O dangling bond with one Si back-bond near the SiO2/Si(001) interface (model 2), 3.4 Å into the amorphous SiO2 from interface 2, total charge 0, reaction: O-H → bare O + H in a nearby bond / HISS (remark: one path at one site in one model; an end point may not be fully relaxed; the path dips below its end; not checked against measurements) / reverse barrier 0.51 eV / reaction energy (final less initial state) 3.39 eV
gas-phase reaction InMe2(dmp) → InMe2 + dmp, dmp: 3-dimethylaminopropyl / ωB97M(2)//PBE0-D3(BJ) (remark: not checked against measurements) / bond dissociation enthalpy at 298 K 329.0 kJ/mol
AlN(0001) fully covered by NH2 and NH3 in a 3:1 ratio, one per top Al site, reaction N-H* + Hf(NMe2)4 → N-Hf(NMe2)3* + HNMe2 (Hf(NMe2)4 = tetrakis(dimethylamido)hafnium), supercell area 1.00 nm², p_gas = 10 Pa / transition-state theory on HSE06-D3(BJ)//r2SCAN+rVV10 (remark: r2SCAN+rVV10 missed its lab check on sticking probabilities; crowded by its periodic images; includes a surface proton's move; the polar slab has an unscreened field) / log10 of the net rate per site in s⁻¹, ignoring competing reactions (150 °C) -4.7 / log10 of the net rate per site in s⁻¹, ignoring competing reactions (250 °C) -4.6 / log10 of the net rate per site in s⁻¹, ignoring competing reactions (350 °C) -4.6 / log10 of the net rate per site in s⁻¹, ignoring competing reactions (450 °C) -4.5
monoclinic (P21/c) ZrO2 with Ta on 12.5% of the cation sites and N on 6.25% of the anion sites, stress-free, one quasi-random Zr28Ta4O60N4 cell / DFT-r2SCAN (remark: not checked against measurements) / theoretical band gap (counting any defect levels) 3.5 eV
the reaction Al(CH3)2* + TiBr4* → Al(CH3)2Br* + TiBr3* on Al-terminated Al3Ti(110) / RPBE//rev-vdW-DF2 (remark: this method puts whole depositions too far uphill; the program warned about an electronic state; an adsorbate has partly split) / reaction energy (each species adsorbed separately) 0.17 eV
Ru(CH3)Cl(CO)3 adsorbed on the Ru (0001) facet / rev-vdW-DF2 / shortest bond from adsorbate Ru to surface Ru 2.63 Å / shortest bond from adsorbate C to surface Ru 2.06 Å / shortest bond from adsorbate Cl to surface Ru 2.41 Å / longest Ru-C bond length within the adsorbate 2.14 Å / Ru-O bond length within the adsorbate 2.26 Å / longest C-O bond length within the adsorbate 1.24 Å
monoclinic HfO2 (P21/c), Ru on Hf's site, charge -3, spin 1/2, about C1 symmetry, nucleus: O with 3 Hf at 2.02 to 2.12 Å, 2.99 Å from the atom with the most spin / DFT-HSE06 (remark: this charge is never the stable one) / isotropic ¹⁷O hyperfine coupling a -11.6 MHz / axial ¹⁷O hyperfine coupling b (A∥ = a + 2b) -3.23 MHz / quadrupole coupling eQVzz/h of ¹⁷O 1.12 MHz / field-gradient asymmetry η 0.44 / net spin on the atom (in its Voronoi cell) 0.025 electrons / net s spin on the atom (in its PAW sphere) 0.001 electrons
atomic O/Ir(111), clean surface, areal density of adsorbates: 0.98 nm⁻² / r2SCAN+rVV10 / net Bader charge on the adsorbate -0.81 e / work function change on adsorption 0.06 eV / magnitude of the adsorbate's Hirshfeld spin moment 0.00 μB
reaction RhCp(CO)2* → Rh(cyclo[CCHCHCHCH])(CO)2* + H* on Rh(111) / optB88-vdW//rev-vdW-DF2 (remark: this method puts whole depositions too far uphill; a ligand is bound by another atom than usual) / reaction energy (each species adsorbed separately) -0.66 eV
ScAl7N8 (Cm), interstitial Zn, an ordered alloy / DFT-HSE06 (remark: a charge may not be stable; a lower state may be missing; this method missed its lab check) / lowest stable charge -2 e
amorphous SiO2 with 4.1 Si-CH3 groups/nm², C atom (in C4H8O; bonded to 3 H and C) of reacted butanal (turned into C5H11O (with CH3 from the slab, on Si)), adsorbed at an areal density of 0.69/nm² / HSE06 ΔSCF on r2SCAN+rVV10 geometries (remark: its lab check passed, but had no case like this; one small patch, and a learned potential made the glass; other products may be lower) / core-level C 1s binding energy (from the vacuum level of the adsorbate-free surface, calibrated to one measured line) 289.74 eV
two-atom system of uncharged He and Sc in free space, vs. Ecm, classical scattering on the repulsive part of V(r), lowest state found / scalar-relativistic Hartree-Fock (remark: not checked against measurements) / momentum-transfer cross section (at 100 eV) 1.30 Å² / momentum-transfer cross section (at 300 eV) 0.584 Å² / momentum-transfer cross section (at 1000 eV) 0.212 Å² / momentum-transfer cross section (at 3000 eV) 0.0649 Å²
adlayer of ScCp on Al/Sc-terminated Al3Sc(111), cell cross-section 1.16 nm^2 / r2SCAN+rVV10//rev-vdW-DF2 (remark: not checked against measurements) / mean formation energy per adsorbate (0.9 per nm², against Sc(s), CH4(g) and H2(g)) 4.06 eV / mean formation energy per adsorbate (1.7 per nm², against Sc(s), CH4(g) and H2(g)) 4.05 eV / mean formation energy per adsorbate (2.6 per nm², against Sc(s), CH4(g) and H2(g)) 4.07 eV / mean formation energy per adsorbate (3.4 per nm², against Sc(s), CH4(g) and H2(g)) 4.09 eV / mean formation energy per adsorbate (4.3 per nm², against Sc(s), CH4(g) and H2(g)) 4.41 eV / mean formation energy per adsorbate (5.2 per nm², against Sc(s), CH4(g) and H2(g)) 4.62 eV
two-atom system of uncharged Na and Cs in free space, pair potential normalized to the Coulomb repulsion of the bare nuclei, lowest electronic state obtained / scalar-relativistic r2SCAN (remark: not checked against measurements) / screening function (2 Å apart) 0.00101 / screening function (2.2 Å apart) 0.000618 / screening function (2.4 Å apart) 0.000374 / screening function (2.6 Å apart) 0.000211 / screening function (2.8 Å apart) 9.07e-05 / screening function (3 Å apart) -3.3e-06
the gas-phase reaction Hf(NMe2)2(OH)2 → Hf(NMe2)(OH)2 + NMe2 / a collision-limit estimate on ωB97M(2)//PBE0-D3(BJ) (remark: not checked against measurements) / log10 of an upper bound on the high-pressure rate constant in s⁻¹ (200 °C) -23.1 / log10 of an upper bound on the high-pressure rate constant in s⁻¹ (300 °C) -15.9 / log10 of an upper bound on the high-pressure rate constant in s⁻¹ (400 °C) -10.8
gas-phase dissociative ionization e⁻ + AlMe3(CO) → AlMe2(CO) + CH3⁺ + 2 e⁻ / PBE0-D3(BJ)//ωB97X-D3(BJ) (remark: not checked against measurements) / thermochemical threshold energy at 0 K 12.78 eV
zinc-blende indium(III) arsenide (F-43m, #216), Ca incorporated on the In sublattice, charge state -1, free-carrier scattering neglected, defect concentration 1 × 10²⁰ cm⁻³ / PBEsol (partly with r2SCAN force constants) + T-matrix and Boltzmann transport (remark: the same calculation in r2SCAN missed its lab check on dopants that give free carriers; the defect's scattering is probably a little low; the host's gap nearly or wholly closes in this functional) / lattice thermal conductivity at 300 K (free paths limited by boundaries to 20 nm) 2.45 W/(m K) / lattice thermal conductivity at 300 K (free paths limited by boundaries to 100 nm) 4.20 W/(m K) / lattice thermal conductivity at 300 K (free paths limited by boundaries to 1000 nm) 6.45 W/(m K)
4-layer MoSe2 with AbA BcB AbA BaB stacking, stacking notation starts at the bottom, capitals mark anions / rev-vdW-DF2 (remark: not checked against measurements) / lattice constant (fixed at the lone layer's) 3.294 Å / interlayer binding energy (per interface) 22.73 meV/Å² / electrostatic potential step (vacuum above minus below) -0.2 mV / out-of-plane 2D polarization (positive upward) -0.002 pC/m
purple gold (Fm-3m, #225), antisite mixing between the sublattices, S_LRO = 0.74, versus 1 for the ordered crystal and 0 for random site occupancy / DFT-PBEsol / density 7.57 g/cm³ / volume change from the perfect crystal with as many sites (uncertain by 0.5 points or more) 1.9 %
clean W(110), reaction Mo(NMe2)4 → C8H23MoN4* + H* (by C-H scission; Mo(NMe2)4 = tetrakis(dimethylamido)molybdenum) at a full inhibitor layer of aniline (bound by aniline → C6H6N* + ½ H2; 2.0 per nm²), supercell area 1.48 nm², p_gas = 10 Pa / transition-state theory on optB88-vdW//r2SCAN+rVV10 (remark: not checked against measurements; an unconfirmed saddle; with estimated vibrations) / Arrhenius activation energy of the reaction from the adsorbed state (250 °C) 0.58 eV / log10 of the rate constant of the reaction from the adsorbed state in s⁻¹ (250 °C) 3.0 / log10 of the reverse rate constant in s⁻¹ (250 °C) 3.5 / log10 of the reaction probability per collision (250 °C) -6.4
gaseous VCl2⁺, triplet, cation of: vanadium dichloride / PBE0-D3(BJ)//ωB97X-D3(BJ) (remark: the singlet is spin-contaminated, so the true gap is probably about twice this) / electronic energy of the singlet relative to the triplet 0.37 eV
amorphous SiO2 on amorphous InGaZnO4 (model 2), Ga atom (bonded to 4 O at 1.82 to 1.87 Å; 2.3 Å from the defect's centre; 3.5 Å into the amorphous InGaZnO4 from the interface) at interstitial H (charge +1; 5.0 Å into the amorphous InGaZnO4 from the interface) in a stack / r2SCAN ΔSCF on HSE06 geometries (remark: atoms' shifts narrowly missed their lab check; one small model of the interface; includes a wider rearrangement of the stack) / core-level Ga 2p binding-energy shift (relative to the same atom without the defect) 0.47 eV
amorphous In-Ga-Zn-O (In:Ga:Zn = 3:1:1), O atom (of a hydroxyl; neighbours In at 2.13 Å (which has 6 O), In at 2.18 Å (6 O), In at 2.25 Å (6 O); H at 0.975 Å; 0.98 Å from the defect) at interstitial H (charge +1; as a hydroxyl; nearest metals In at 2.4 Å, In at 2.5 Å, In at 2.6 Å, Ga at 3.1 Å and In at 3.1 Å), 1 eV broadening, energies calibrated against the measured ZnO peak / r2SCAN with half a core hole (remark: such values missed their lab check; a learned potential made the glass) / onset of the O K-edge absorption (where the cross-section reaches 0.25 Mb) 534.10 eV / centroid of the O K-edge absorption (over 528 to 548 eV) 540.15 eV / peak energy of the O K-edge absorption (1st of 2 peaks) 536.6 eV / peak energy of the O K-edge absorption (2nd of 2 peaks) 540.0 eV
amorphous Al2O3 with 7.2 OH/nm², reaction Mo(CO)6 → Mo(CO)5* + CO at a full inhibitor layer of iodoethane (bound by EtI + H* → C2H5* + HI; 4.5 per nm²), less one molecule per cell,, simulation cell cross-section 1.11 nm² / r2SCAN+rVV10 (remark: not checked against measurements; one patch of a glass that a learned potential made; the separated products may be too high; the slab has a lower form) / reaction energy (from the separated reactants to the separated products) 0.51 eV